DFT results

LaCu6Ge2 [P4/mmm]; r2SCAN meta-GGA; elastic constant (C11): 205 GPa; elastic constant (C12): 43.2 GPa; elastic constant (C13): 88.9 GPa; elastic constant (C33): 166 GPa; elastic constant (C44): 63.7 GPa; elastic constant (C66): 29.3 GPa
InTi5S8 [C2/m]; r2SCAN meta-GGA; elastic constant (C46): 7.7 GPa
Cu2AsSe2S [Cmc2_1]; r2SCAN meta-GGA; elastic constant (C11): 90.3 GPa; elastic constant (C12): 42.4 GPa; elastic constant (C13): 33.8 GPa; elastic constant (C22): 57.0 GPa; elastic constant (C23): 36.6 GPa; elastic constant (C33): 109 GPa
LiCaAl3N4 [I41/a]; r2SCAN meta-GGA; elastic constant (C16): -6.3 GPa
Fe4ZnAl5 [Pmmm]; r2SCAN meta-GGA; elastic constant (C44): 104 GPa; elastic constant (C55): 89.9 GPa; elastic constant (C66): 87.3 GPa
Nb5As4 [I4/m]; r2SCAN meta-GGA; elastic constant (C11): 183 GPa; elastic constant (C12): 111 GPa; elastic constant (C13): 64.4 GPa; elastic constant (C33): 204 GPa; elastic constant (C44): 88.1 GPa; elastic constant (C66): 70.5 GPa
Y3Ga3Si [Imm2]; r2SCAN meta-GGA; elastic constant (C44): 51.2 GPa; elastic constant (C55): 56.0 GPa; elastic constant (C66): 75.3 GPa
VPd3Pt3 [P6_3/m]; r2SCAN meta-GGA; elastic constant (C11): 339 GPa; elastic constant (C12): 180 GPa; elastic constant (C13): 172 GPa; elastic constant (C33): 369 GPa; elastic constant (C44): 53.9 GPa
CaLaAu2 [Fm-3m]; r2SCAN meta-GGA; elastic constant (C11): 98.4 GPa; elastic constant (C12): 51.8 GPa; elastic constant (C44): 21.6 GPa
C5H16N2O11S2U [P-1]; r²SCAN+rVV10; elastic constant (C45): 2.5 GPa; elastic constant (C46): -2.0 GPa; elastic constant (C56): -0.3 GPa
Ba4SeS3 [P2/m]; r²SCAN+rVV10; elastic constant (C44): 25.9 GPa; elastic constant (C55): 25.7 GPa; elastic constant (C66): 16.0 GPa; elastic constant (C15): 0.7 GPa; elastic constant (C25): -0.7 GPa; elastic constant (C35): -0.2 GPa
YMgPt2Ga2 [P-3m1]; r2SCAN meta-GGA; elastic constant (C11): 218 GPa; elastic constant (C12): 123 GPa; elastic constant (C13): 77.5 GPa; elastic constant (C33): 112 GPa; elastic constant (C44): 32.2 GPa; elastic constant (C14): 7.7 GPa
PdAu2Zn [P4/mmm]; r2SCAN meta-GGA; elastic constant (C11): 208 GPa; elastic constant (C12): 129 GPa; elastic constant (C13): 135 GPa; elastic constant (C33): 204 GPa; elastic constant (C44): 71.4 GPa; elastic constant (C66): 52.2 GPa
Sr7Au5 [C2/m]; r2SCAN meta-GGA; elastic constant (C46): -0.3 GPa
Ni3Au2In2 [R-3m]; r2SCAN meta-GGA; elastic constant (C11): 195 GPa; elastic constant (C12): 132 GPa; elastic constant (C13): 97.2 GPa; elastic constant (C33): 184 GPa; elastic constant (C44): 21.2 GPa; elastic constant (C14): -6.5 GPa
Zr2Sn [Pnma]; r2SCAN meta-GGA; elastic constant (C44): 64.2 GPa; elastic constant (C55): 37.0 GPa; elastic constant (C66): 67.9 GPa
Mg3RuRh2Ga3 [P-62m]; r2SCAN meta-GGA; elastic constant (C11): 208 GPa; elastic constant (C12): 109 GPa; elastic constant (C13): 80.9 GPa; elastic constant (C33): 151 GPa; elastic constant (C44): 46.4 GPa
Y4AgSe3 [Cmmm]; r2SCAN meta-GGA; elastic constant (C11): 110 GPa; elastic constant (C12): 31.6 GPa; elastic constant (C13): 79.8 GPa; elastic constant (C22): 159 GPa; elastic constant (C23): 23.5 GPa; elastic constant (C33): 124 GPa
Mg5InSn6 [Immm]; r2SCAN meta-GGA; elastic constant (C11): 61.3 GPa; elastic constant (C12): 35.1 GPa; elastic constant (C13): 52.8 GPa; elastic constant (C22): 74.2 GPa; elastic constant (C23): 38.3 GPa; elastic constant (C33): 62.0 GPa
Ti6AlSn [P-6m2]; r2SCAN meta-GGA; elastic constant (C11): 170 GPa; elastic constant (C12): 131 GPa; elastic constant (C13): 66.8 GPa; elastic constant (C33): 245 GPa; elastic constant (C44): 51.1 GPa
Li2CeBr6 [P-31m]; r²SCAN+rVV10; elastic constant (C11): 37.1 GPa; elastic constant (C12): 11.9 GPa; elastic constant (C13): 7.0 GPa; elastic constant (C33): 23.0 GPa; elastic constant (C44): 5.3 GPa; elastic constant (C15): 1.5 GPa
NiRhSi4 [R-3m]; r2SCAN meta-GGA; elastic constant (C11): 246 GPa; elastic constant (C12): 132 GPa; elastic constant (C13): 129 GPa; elastic constant (C33): 274 GPa; elastic constant (C44): 51.2 GPa; elastic constant (C14): -25.4 GPa
Ti2GaSb3 [P-4m2]; r2SCAN meta-GGA; elastic constant (C11): 185 GPa; elastic constant (C12): 64.3 GPa; elastic constant (C13): 46.0 GPa; elastic constant (C33): 199 GPa; elastic constant (C44): 66.1 GPa; elastic constant (C66): 98.6 GPa
Zr10IrSb5 [I422]; r2SCAN meta-GGA; elastic constant (C11): 228 GPa; elastic constant (C12): 101 GPa; elastic constant (C13): 70.0 GPa; elastic constant (C33): 193 GPa; elastic constant (C44): 39.4 GPa; elastic constant (C66): 82.4 GPa
Ca5Mo2N7 [P-1]; r2SCAN meta-GGA; elastic constant (C24): -2.5 GPa; elastic constant (C25): 9.4 GPa; elastic constant (C26): -9.2 GPa; elastic constant (C34): 10.6 GPa; elastic constant (C35): 11.5 GPa; elastic constant (C36): 3.9 GPa
Ti5ZnSb3 [P63/mcm]; r2SCAN meta-GGA; elastic constant (C11): 238 GPa; elastic constant (C12): 81.8 GPa; elastic constant (C13): 58.1 GPa; elastic constant (C33): 257 GPa; elastic constant (C44): 71.6 GPa
Zr6P2O [C2/m]; r2SCAN meta-GGA; elastic constant (C11): 195 GPa; elastic constant (C12): 117 GPa; elastic constant (C13): 97.4 GPa; elastic constant (C22): 228 GPa; elastic constant (C23): 120 GPa; elastic constant (C33): 240 GPa
K2AgI3 [Pnma]; r²SCAN+rVV10; elastic constant (C44): 6.6 GPa; elastic constant (C55): 8.4 GPa; elastic constant (C66): 9.9 GPa
SrCu2Al5 [Immm]; r2SCAN meta-GGA; elastic constant (C11): 168 GPa; elastic constant (C12): 49.7 GPa; elastic constant (C13): 28.6 GPa; elastic constant (C22): 174 GPa; elastic constant (C23): 41.9 GPa; elastic constant (C33): 160 GPa
Ba8Sb5S [I-4]; r²SCAN+rVV10; elastic constant (C16): -3.1 GPa
Pb3Ho2Sn3S12 [Pmc2_1]; r2SCAN meta-GGA; elastic constant (C11): 108 GPa; elastic constant (C12): 35.8 GPa; elastic constant (C13): 34.8 GPa; elastic constant (C22): 90.4 GPa; elastic constant (C23): 36.5 GPa; elastic constant (C33): 92.9 GPa
C10H10Br4MnN2 [C2/c]; r²SCAN+rVV10; elastic constant (C44): 3.3 GPa; elastic constant (C55): 22.1 GPa; elastic constant (C66): 4.8 GPa; elastic constant (C15): 13.5 GPa; elastic constant (C25): 1.6 GPa; elastic constant (C35): 15.5 GPa